Calculated properties

the Ti-Fe-Ru-Rh compound Ti6FeRuRh4 in I4/mmm, #139 was studied in LDA, where its density of states within about 0.4 eV of the Fermi energy equals 0.978 states/eV per atom.